Computed values

- Y2HfO5 (100) (space group Cmcm), terminated by Y2HfO5 over Y2HfO5: r²SCAN perpendicular relaxation of the outermost yttrium atoms away from the slab's central plane -0.01 Å, perpendicular relaxation of the outermost hafnium atoms away from the slab's central plane -0.22 Å
- β-Si3N4 (space group P63/m), Mg-Ti pair (Mg_Si–Ti_Si): HSE06 (remark: some electrons of Mg_Si–Ti_Si(-3) may be the host's own) binding energy E_b for Mg_Si′′ + Ti_Si′ -> (Mg_Si–Ti_Si)′′′ (isolated defects minus complex) -1.20 eV
- AlN, C-Ga pair (C_N–Ga_Al): r²SCAN (remark: C_N–Ga_Al(+5) may not be converged) (5+/1+) level relative to the valence band maximum -0.34 eV
- Bi2AsS2 (space group C2/m), neutral As monovacancy, As-rich: r²SCAN+rVV10 ΔE_f without atomic relaxation 2.08 eV, change in total magnetic moment 1 μB
- GaP, Zn migration by the interstitial mechanism, zinc-blende, charge +2: r²SCAN barrier to long-range migration in 3D 0.63 eV
- Sc4C3 (space group I-43d), B-for-C substitution: HSE06 acceptor ionization energy (0/1-) 0.00 eV, (0/1-) level's depth below the conduction band minimum 1.01 eV
- La3B2N4 (space group Immm): r²SCAN E_form -1.51 eV atom⁻¹
- Y2MnSe4 (space group Fd-3m), (111) surface, ending in half a plane of Y over Mn, from the bulk band edges: HSE06 ionization potential (IP) 5.37 eV
- CdZnSe2 (space group Cm), Se monovacancy, Wyck. 2a, frac. coords. 0.93 0 0.32: HSE06 (remark: further charges may be stable) (2+/0) level relative to the valence band maximum 1.27 eV, (2+/0) level's depth below the conduction band minimum 0.58 eV
- rossite (CaV2O6·4H2O), (001) face, terminated by H over H and O: r²SCAN occupied surface-state energy relative to the VBM 0.42 eV, tensile surface stress τ averaged over in-plane directions -0.2 N/m
- 4H-SiC, Fe interstitial, in the growth regime where the defect forms most readily: r²SCAN with HSE06 band edges formation energy ΔE_f with the Fermi level at the center of the bandgap 5.56 eV
- Zr3Pd4Bi2Sb2 (space group I-42m), (001) surface, ending in half a plane of ZrBi2 over 2 Pd, from the bulk band edges: HSE06 electron affinity 3.75 eV